Simulation summary

Task: estimate the r2SCAN, harmonic result for hexagonal LaHg2 in No. 191.
Answer: lowest optical phonon frequency ω_opt(Γ) in r2SCAN (< 0 if imaginary) 45 cm^-1, max. phonon frequency at q = 0 (r2SCAN, without NAC) 116 cm^-1, lowest r2SCAN vibrational frequency among modes that double the unit cell (negative for an imaginary mode) 16 cm^-1 and maximum phonon wavenumber at the r2SCAN level 131 cm^-1

Task: estimate the r2SCAN, harmonic result for orthorhombic WB in No. 63.
Answer: lowest optical phonon frequency ω_opt(Γ) in r2SCAN (< 0 if imaginary) 86 cm^-1, max. phonon frequency at q = 0 (r2SCAN, without NAC) 802 cm^-1, lowest r2SCAN vibrational frequency among modes that double the unit cell (negative for an imaginary mode) 37 cm^-1, wavenumber of the largest imaginary mode at the r²SCAN level (written as negative, 0 if absent) 0 cm^-1, maximum phonon wavenumber at the r2SCAN level 802 cm^-1 and r²SCAN mean phonon frequency 359 cm^-1

Q: What does r2SCAN, harmonic give for triclinic MgNb6O16 in No. 1?
A: The lowest optical phonon frequency ω_opt(Γ) in r2SCAN (< 0 if imaginary) is 68 cm^-1, the max. phonon frequency at q = 0 (r2SCAN, without NAC) is 951 cm^-1, the lowest r2SCAN vibrational frequency among modes that double the unit cell (negative for an imaginary mode) is 50 cm^-1, the wavenumber of the largest imaginary mode at the r²SCAN level (written as negative, 0 if absent) is 0 cm^-1, the maximum phonon wavenumber at the r2SCAN level is 994 cm^-1 and the r²SCAN mean phonon frequency is 386 cm^-1.

Q: What does r2SCAN, harmonic give for rhombohedral Mg7Ti9N16 in No. 166?
A: The lowest optical phonon frequency ω_opt(Γ) in r2SCAN (< 0 if imaginary) is 86 cm^-1, the max. phonon frequency at q = 0 (r2SCAN, without NAC) is 698 cm^-1, the lowest r2SCAN vibrational frequency among modes that double the unit cell (negative for an imaginary mode) is 73 cm^-1, the wavenumber of the largest imaginary mode at the r²SCAN level (written as negative, 0 if absent) is 0 cm^-1, the maximum phonon wavenumber at the r2SCAN level is 698 cm^-1 and the r²SCAN mean phonon frequency is 407 cm^-1.